Calculated properties

compound & space group & system & method & remark & result \\
\hline
Zn2AlTe4 & P-42m, tetragonal & substitutional Ni on the Zn site, 1 out of 8 & optB86b-vdW & doubtful: it includes the strain energy of another functional's geometry & ΔE_sub 0.81 eV \\
Pd6AuSn & P-6m2, hexagonal & - & mBEEF & doubtful: it includes the strain energy of another functional's geometry & formation enthalpy -0.30 eV atom⁻¹ \\
Ga2Al4P5As & Cm, monoclinic & substitutional Pb on the Al site (site 3 of 4), 1 out of 12 & LDA & doubtful: it includes the strain energy of another functional's geometry & ΔE_sub 2.52 eV \\
SnBr2 & Pnma, orthorhombic & neutral vacancy on the Br sublattice (2-fold site), 24-atom supercell & r2SCAN+rVV10 & - & net spin magnetic moment per cell 0.999 μB; largest local magnetic moment (spin contribution) 0.176 μB \\